Simulation summary

Crystal  Case  Theory  Remark  Bond length from Ru to the ligand's carbonyl O [Å]  Shortest Ru–O(aqua) bond length [Å]  Maximum Ru–O distance to coordinated water [Å]
aqueous [Ru(C₅H₇O₂)(H₂O)₄]⁺ ion  octahedral, singlet, ligand bound by 2 carbonyl O; ligand, in any protonation state: acetylacetonate  B3LYP-D4/C-PCM with no outer waters  a structure keeps a stray imaginary mode  2.023  2.141  2.181